Simulation summary

r2SCAN meta-GGA gives ordered In$_{0.5}$Al$_{0.5}$BSb$_2$ (R3m, #160) an electronic DOS in a window of about ±0.2 eV centered on the Fermi energy of 0.096 states/eV per atom.

PET-OMat-S (machine-learned potential) predicts that ordered Ba$_{0.25}$Sr$_{0.5}$Ca$_{0.25}$Se$_{0.75}$S$_{0.25}$ (Pm, #6) has a transverse wave speed c$_T$ in a polycrystalline solid of 2.522 km s⁻¹ and a θ$_D$^el of 265.2 K.

DFT (PBEsol) predicts that TiAl3-type TaPd$_3$ has an e-ph resistivity at 300 K (I ∥ ab) of 8.872 μΩ-cm, a phonon-limited resistivity along the c axis at 300 K of 11.88 μΩ-cm, a λ of 0.170 and an electron mean free path at 300 K of 16.27 nm.

r2SCAN meta-GGA gives ordered Ga$_{0.75}$Al$_{0.25}$As$_{0.75}$Sb$_{0.25}$ (R3m, #160) a formation energy of -0.40 eV atom⁻¹.